Ti4Ta2Ga3C3 (#15) | DFT (r2SCAN) | elastic tensor component C44 134 GPa | elastic tensor component C55 134 GPa | elastic tensor component C66 132 GPa | elastic tensor component C15 0.1 GPa | elastic tensor component C25 0.0 GPa | elastic tensor component C35 -0.3 GPa
RbCeSe2 (#166) | r²SCAN+rVV10 | maximum integrated spin magnetization within an atomic sphere 1.01 μ_B